DFT results

formula, space group, functional, result
Th3Ir3PbSn2, Amm2, DFT (PBEsol), density 14.14 g/cm³; states at Fermi level 0.21 per eV per atom
ScRuH, Pmma, DFT (r2SCAN), density 6.84 g/cm³; energy above competing phases -47 meV/atom; cohesive energy 4.84 eV/atom; states at Fermi level 0.16 per eV per atom
CsCu2S2, I4/mmm, DFT (PBE), density 4.86 g/cm³; cohesive energy 3.34 eV/atom; states at Fermi level 0.66 per eV per atom
YTiSi, P4/nmm, DFT (r2SCAN), density 4.41 g/cm³; energy above competing phases -36 meV/atom; cohesive energy 5.23 eV/atom; states at Fermi level 0.40 per eV per atom